DFT results

## La$_4$In$_2$O (I4/mmm, No. 139)
HSE06 results
average volume per atom: 30.3 Å^3/atom